formula	space group	functional	theoretical min. direct gap [eV]	theoretical band gap with SOC [eV]	theoretical min. direct gap (incl. SOC) [eV]
In2HgTe2Se2	P1, triclinic	HSE06	1.25	1.08	1.08